DFT results

Task: estimate the PET-MAD-S 1.6+D3(BJ) (machine-learned potential) result for an atomically thin sheet of Sn2TiS3Se3 (uniaxial strain of +0.5% parallel to the shortest primitive vector).
Answer: strain energy 0.214 meV per atom and 2D uniaxial stress σ (positive in tension) 0.336 N/m

Task: estimate the CHGNet 0.3.0+D3(BJ) (machine-learned potential) result for rhombohedral barium titanate (ε_biax = -1.6% in the (10-10) plane).
Answer: strain energy 2.496 meV per atom and average in-plane stress (σxx + σyy)/2 (tensile > 0) -2.697 GPa

Q: What does r2SCAN give for PbAu2 (No. 227) (ε_biax = -0.8% in the (001) plane) (remark: doubtful: the k-mesh, or the interpolation on it, may be too coarse)?
A: The strain energy is 1.037 meV per atom and the average in-plane stress (σxx + σyy)/2 (tensile > 0) is -0.954 GPa.

Q: What does Stillinger-Weber (force field) give for ordered Zn0.5Cd0.5Se (No. 156) (ε_biax = +3.6% in the (0001) plane)?
A: The strain energy is 24.76 meV per atom and the average in-plane stress (σxx + σyy)/2 (tensile > 0) is 4.262 GPa.

Q: What does PBE give for VTaO5 (No. 11) (under biaxial strain of +2% in the (100) plane, other dimensions fixed)?
A: The strain energy is 13.39 meV per atom and the average in-plane stress (σxx + σyy)/2 (tensile > 0) is 8.145 GPa.

Q: What does LDA give for ordered CuIn0.5Ga0.5O2 (No. 10) (-3% uniaxial strain parallel to [100])?
A: The strain energy is 6.233 meV per atom and the uniaxial tensile stress (negative in compression) is -5.372 GPa.

Q: What does PBE give for W6Nb (No. 12) (under biaxial strain of +3% in the (001) plane, other dimensions fixed) (remark: doubtful)?
A: The strain energy is 54.44 meV per atom.

Task: estimate the SevenNet-l3i5 (machine-learned potential) result for AlIn2Cu3O6 (No. 164) (ε_biax = +1% in the (10-10) plane).
Answer: strain energy 2.186 meV per atom and average in-plane stress (σxx + σyy)/2 (tensile > 0) 2.714 GPa

Q: What does revPBE+D3(BJ) give for wurtzite aluminum antimonide (uniaxially strained by -2.25% along [0001], zero transverse strain)?
A: The strain energy is 5.607 meV per atom and the uniaxial tensile stress (negative in compression) is -2.855 GPa.

Task: estimate the CHGNet 0.3.0 (machine-learned potential) result for Nb2O5 (niobium pentoxide) (No. 59) (uniaxially strained by +2% along [001], zero transverse strain).
Answer: strain energy 1.999 meV per atom and uniaxial tensile stress (negative in compression) 2.372 GPa

Q: What does PBE give for ZrHfN (No. 65) (ε_biax = -1.6% in the (100) plane) (remark: doubtful: it includes the strain energy of another functional's geometry)?
A: The strain energy is 22.00 meV per atom.

Q: What does PET-OMAD-S (machine-learned potential) give for cubic SrTiO3 (Pm-3m) (-1% biaxial strain in the (111) plane)?
A: The strain energy is 2.650 meV per atom and the average in-plane stress (σxx + σyy)/2 (tensile > 0) is -3.683 GPa.

Task: estimate the PBE result for cubic sodium sulfide (ε_biax = +0.5% in the (001) plane).
Answer: strain energy 0.022 meV per atom and average in-plane stress (σxx + σyy)/2 (tensile > 0) 0.302 GPa

Task: estimate the r2SCAN result for Ru3WO8 (No. 10) (ε_biax = +3% in the (001) plane).
Answer: strain energy 15.94 meV per atom and average in-plane stress (σxx + σyy)/2 (tensile > 0) 8.039 GPa

Q: What does PET-OMat-S (machine-learned potential) give for In3CuNi (No. 156) (-0.5% uniaxial strain parallel to [1-100])?
A: The strain energy is 0.103 meV per atom and the uniaxial tensile stress (negative in compression) is -0.359 GPa.

Task: estimate the MACE-MPA-0 (machine-learned potential) result for TaNbW2 (P2/m) (+2% biaxial strain in the (001) plane, other dimensions held).
Answer: strain energy 24.40 meV per atom and average in-plane stress (σxx + σyy)/2 (tensile > 0) 10.78 GPa